{"formula": "La2O3 with an amorphous structure", "case": "reaction La-O + HCl → La-Cl + H-O of one molecule with one La-O bond, at one 2.78 Å bond picked for a low transition state and for a low product, with the attacked La bonded to 7 O, and the leaving O to 4 La at angles of 83°, 103° and 163° to the bond, before the molecule comes", "xc": "r2SCAN+rVV10", "remark": "a learned potential made the glass", "net atomic charge on the attacked La (Bader) [e]": 2.12, "leaving O Bader charge [e]": -1.39}